[DFT (PBEsol)] K2SnGeCl6 (No. 6) (remark: doubtful): m_h* (harmonic average over directions) = 0.747 m_0
[DFT-LDA] WMo3O8 (P-6m2), +1% uniaxial strain along [1-100]: m_h* (harmonic average over directions) = 0.521 m_0
[DFT (PBEsol)] K3LuI6 (No. 225) (remark: doubtful): m_h* (harmonic average over directions) = 1.318 m_0
[DFT (PBE)] YAlN2 (No. 166): m_h* (harmonic average over directions) = 0.444 m_0, VRH shear modulus G = 87.60 GPa, E_VRH = 227.1 GPa, C11 = 328.4 GPa, C12 = 133.2 GPa
[PBE+D3(BJ)] α-BeCl2 (Ibam): m_h* (harmonic average over directions) = 3.046 m_0
[revPBE+D3(BJ)] lonsdaleite (C) (P63/mmc), +1.6% biaxial strain in the (0001) plane: m_h* (harmonic average over directions) = 0.456 m_0, E_strain = 11.43 meV atom⁻¹, average in-plane normal stress (+ tensile, − compressive) = 19.70 GPa; vs measured: C (diamond, Fd-3m): hole mass = 1.1 m_e (single crystal, 1e+16 carriers per cm³, 300 K, type IIb, p-type, optical)
[r2SCAN meta-GGA] Li3AgO3 (No. 136): m_h* (harmonic average over directions) = 1.770 m_0
[AM05] HgAl2S4 (I-4), on the lattice of HgGa2S4 (remark: doubtful): m_h* (harmonic average over directions) = 1.629 m_0
[DFT (PBEsol)] ZrTiO4 (zirconium titanate) (No. 31) (remark: doubtful): m_h* (harmonic average over directions) = 4.410 m_0
[DFT (PBEsol)] AlHf2TaO8 (No. 82) (remark: doubtful): m_h* (harmonic average over directions) = 1.799 m_0
[DFT (PBEsol)] HfGe2SiO8 (No. 47), uniaxial [001] strain of +1%: m_h* (harmonic average over directions) = 1.774 m_0, E_strain = 1.278 meV atom⁻¹, uniaxial stress (tension positive) = 4.584 GPa
[PBE+D3(BJ)] cubic barium chloride (No. 225), uniaxial [001] strain of +1.5%: m_h* (harmonic average over directions) = 1.162 m_0, E_strain = 0.947 meV atom⁻¹, uniaxial stress (tension positive) = 0.624 GPa
[r2SCAN+D3(BJ)] Al3As2Sb (No. 119), +1.5% [001] uniaxial strain, lateral dimensions fixed: m_h* (harmonic average over directions) = 0.236 m_0
[DFT (PBEsol)] PbSnOBr2 (No. 71): m_h* (harmonic average over directions) = 0.654 m_0
[DFT-LDA] GeSi5N8 (No. 82), (001)-plane biaxial strain: +1.6% (remark: doubtful): m_h* (harmonic average over directions) = 1.331 m_0
[r2SCAN meta-GGA] La2Si2O7 (P21/m): m_h* (harmonic average over directions) = 1.876 m_0